Simulation summary

crystal  space group  functional  result
Y$_{4}$Rh$_{7}$As$_{6}$  Im$\bar{3}$m, No. 229  r2SCAN  imaginary dielectric function ε$_{2}$ (interband only) at 3 eV 12; imaginary dielectric function ε$_{2}$ (interband only) at 5 eV 11
MnGeO$_{3}$  Pmma, No. 51  r2SCAN  average spin moment per Mn atom including induced moments 4.86 μB